At the PBEsol on HSE06 geometries level, N on the O site adjacent to an O-site vacancy in sapphire (alumina) (charge +2, spin 1/2, about C1 symmetry, nucleus: Al with 4 O at 1.75 to 1.96 Å and 1 N at 1.86 Å, 1.86 Å from the atom with the most spin) (remark: the isotropic part lacks core polarization) shows an a$_{iso}$(²⁷Al) of -29.0 MHz and a b(²⁷Al) = (A$_{∥}$ − A$_{iso}$)/2 of 0.99 MHz.